{"compound": "In2Al6As7P", "space_group": "P3m1", "method": "r2SCAN meta-GGA", "formation energy per atom [eV per atom]": -0.6}
{"compound": "GeV2C2Sn", "space_group": "I-4m2", "method": "r2SCAN meta-GGA", "formation energy per atom [eV per atom]": 0.5}
{"compound": "Mo3Si5C8", "space_group": "P3m1", "method": "HSE06 hybrid DFT", "remark": "doubtful: it includes the strain energy of another functional's geometry", "formation energy per atom [eV per atom]": 0.2}
{"compound": "HfNb5WN7", "space_group": "I4mm", "method": "OFR2", "remark": "doubtful: it includes the strain energy of another functional's geometry", "formation energy per atom [eV per atom]": -1.2}
{"compound": "U3ReO12", "space_group": "Im-3m", "method": "GGA-PBEsol", "formation energy per atom [eV per atom]": -2.7}
{"compound": "HgIn4P4Te", "space_group": "R3m", "method": "TPSS", "remark": "doubtful: it includes the strain energy of another functional's geometry", "formation energy per atom [eV per atom]": -0.2}
{"compound": "ScHSSe", "space_group": "Cmc21", "method": "r2SCAN+D3(BJ)", "formation energy per atom [eV per atom]": -1.3}
{"compound": "RbLiHfF6", "space_group": "P312", "method": "r2SCAN meta-GGA", "formation energy per atom [eV per atom]": -3.7}
{"compound": "Au2CuSb", "space_group": "P4/mmm", "method": "WC", "remark": "doubtful: it includes the strain energy of another functional's geometry", "formation energy per atom [eV per atom]": 0.1}
{"compound": "Al6Si5", "space_group": "R-3c", "method": "HSE06 hybrid DFT", "remark": "doubtful: it includes the strain energy of another functional's geometry", "formation energy per atom [eV per atom]": 0.1}
{"compound": "Hf2InN", "space_group": "P63/mmc", "method": "mBEEF", "formation energy per atom [eV per atom]": -1.1}
{"compound": "NbSnPtS6", "space_group": "P3m1", "method": "DFT-LDA", "remark": "doubtful: it includes the strain energy of another functional's geometry", "formation energy per atom [eV per atom]": -0.7}